Calculated properties

r²SCAN predicts that an ordered alloy formed by replacing 1 out of every 8 Al atoms with Mg in AlN (aluminium nitride) (#186) (wurtzite phase, neutral Al₇MgN₈ cell with P3m1 symmetry) has an average cell edge a reduced to the host unit cell of 3.133 Å, a c_avg (host-cell basis) of 5.037 Å, a μ(Mg) of 0.02 Bohr magnetons and a misfit volume per Mg solute atom with respect to the pure host of 5.1 Å^3.